Fm-3m Pt(111) on P21/c NdCuS2(001), fit 2 was studied in r²SCAN+rVV10 (remark: this method failed a lab check: work of separation), where its work of separation equals 1.80 J/m^2.

a bcc Na(111)/hexagonal VB<sub>2</sub>(10-11) junction, lattice match 3 was studied in r²SCAN+rVV10, where its work of separation equals 1.28 J/m^2, its smallest cross-interface atomic separation equals 2.60 Å and its work function of the film minus that of the substrate equals -2.01 eV.

Within r²SCAN+rVV10, a cubic ScSe(100)/columbite CaNb<sub>2</sub>O<sub>6</sub>(110) junction (remark: this method failed a lab check: work of separation) is found to have a work of separation of 1.37 J/m^2.

a cubic ScAuSn(110)/cubic BaO(100) junction was studied in r²SCAN+rVV10, where its work of separation equals 1.08 J/m^2, its smallest cross-interface atomic separation equals 1.90 Å and its interface dipole Δ equals 2.77 eV.

a rhombohedral InSe(0001)/rhombohedral RbHoSe<sub>2</sub>(0001) junction was studied in r²SCAN+rVV10, where its work of separation equals 0.296 J/m^2, its smallest cross-interface atomic separation equals 3.63 Å and its interface dipole Δ equals 2.77 eV.

Within r²SCAN+rVV10, an orthorhombic YGe<sub>3</sub>(001)/face-centered cubic Ag(100) junction is found to have a work of separation of 1.79 J/m^2, a smallest cross-interface atomic separation of 2.53 Å and a work function of the film minus that of the substrate of -0.263 eV.

a cubic PbSe(110)/perovskite CaSnO<sub>3</sub>(100) junction was studied in r²SCAN+rVV10, where its work of separation equals 0.811 J/m^2, its smallest cross-interface atomic separation equals 2.31 Å and its interface dipole Δ equals -0.279 eV.

the Mo<sub>2</sub>C(110)/Au(001) interface was studied in r²SCAN+rVV10, where its work of separation equals 3.29 J/m^2, its interfacial work of adhesion (bounded above by 2γ of the metal) equals 2.79 J/m^2, its contact angle θ equals 0 degrees and its metal–substrate distance equals 1.77 Å.

Pmmn RuB2(001) on P42/mnm MoO2(100) was studied in r²SCAN+rVV10, where its work of separation equals 1.50 J/m^2, its smallest cross-interface atomic separation equals 2.06 Å and its work function of the film minus that of the substrate equals -2.62 eV.

a tetragonal V<sub>3</sub>B<sub>2</sub>(110)/orthorhombic SrCaSi(001) junction was studied in r²SCAN+rVV10 (remark: this method failed a lab check: work of separation), where its work of separation equals 2.42 J/m^2.

an orthorhombic ZrSi(010)/cubic CsH(110) junction was studied in r²SCAN+rVV10 (remark: this method failed a lab check: work of separation), where its work of separation equals 0.638 J/m^2.

Within r²SCAN+rVV10, a monoclinic La<sub>2</sub>Si<sub>2</sub>O<sub>7</sub>(011)/cubic LiBr(100) junction is found to have a work of separation of 0.655 J/m^2, a smallest cross-interface atomic separation of 1.82 Å and an interface dipole Δ of -2.85 eV.

an orthorhombic BeSiN<sub>2</sub>(010)/hexagonal ZnO(10-10) junction was studied in r²SCAN+rVV10, where its work of separation equals 2.15 J/m^2, its smallest cross-interface atomic separation equals 1.69 Å and its interface dipole Δ equals 0.662 eV.

a cubic CeO<sub>2</sub>(111)/rhombohedral CdCl<sub>2</sub>(0001) junction was studied in r²SCAN+rVV10, where its work of separation equals 0.381 J/m^2, its smallest cross-interface atomic separation equals 3.27 Å and its interface dipole Δ equals 0.505 eV.

Within r²SCAN+rVV10, Pmc21 ScAlN2(010) [wurtzite (10-10)] on F-43m GaN(100) is found to have a work of separation of 3.28 J/m^2, a smallest cross-interface atomic separation of 1.77 Å and an interface dipole Δ of -0.585 eV.

a tetragonal Zr<sub>5</sub>Te<sub>4</sub>(110)/CsCl-type TmTl(110) junction was studied in r²SCAN+rVV10, where its work of separation equals 1.35 J/m^2, its smallest cross-interface atomic separation equals 3.05 Å and its work function of the film minus that of the substrate equals -0.273 eV.

Fm-3m Co2MnGe(111) on P63/mmc Sc2O2S(0001) was studied in r²SCAN+rVV10 (remark: this method failed a lab check: work of separation), where its work of separation equals 1.24 J/m^2.

Within r²SCAN+rVV10, Pm-3n V3Si(110) on P21/m MoTe2(001) is found to have a work of separation of 2.14 J/m^2, a smallest cross-interface atomic separation of 2.62 Å and a work function of the film minus that of the substrate of -0.858 eV.

Within r²SCAN+rVV10, NbOsSe<sub>4</sub> (2L) (remark: this method failed a lab check: work of separation) is found to have a work of separation of 0.363 J/m^2.

Within r²SCAN+rVV10, a cubic KHgF<sub>3</sub>(110)/cubic InAs(110) junction, lattice match 2 is found to have a work of separation of 1.26 J/m^2, a smallest cross-interface atomic separation of 2.10 Å and an interface dipole Δ of 0.225 eV.

Within r²SCAN+rVV10, the N-terminated tungsten carbide-structured TaN(0001)/CuAu(101) interface is found to have a work of separation of 1.98 J/m^2, an interfacial work of adhesion (bounded above by 2γ of the metal) of 1.98 J/m^2, a contact angle θ of 66.1 degrees and a metal–substrate distance of 1.89 Å.

Within r²SCAN+rVV10, I4/m Ti5Te4(110) on P63/mmc Dy(0001), fit 3 is found to have a work of separation of 1.82 J/m^2, a smallest cross-interface atomic separation of 2.98 Å and a work function of the film minus that of the substrate of 0.427 eV.

a trigonal ZrTe<sub>2</sub>(0001)/tetragonal BaCu<sub>2</sub>O<sub>2</sub>(100) junction was studied in r²SCAN+rVV10 (remark: this method failed a lab check: work of separation), where its work of separation equals 0.623 J/m^2.

Within r²SCAN+rVV10, Fm-3m LaMg3(111) on P63/mmc VP(10-10) is found to have a work of separation of 2.48 J/m^2, a smallest cross-interface atomic separation of 2.51 Å and a work function of the film minus that of the substrate of -2.55 eV.